{"formula": "orthorhombic SrCa2SSe2", "sg": "No. 71", "xc": "PET-OMat-S (machine-learned potential)", "ΔH_mix relative to Sr3SSe2 (Immm) and Ca3SSe2 (Immm) [meV atom⁻¹]": 12.86}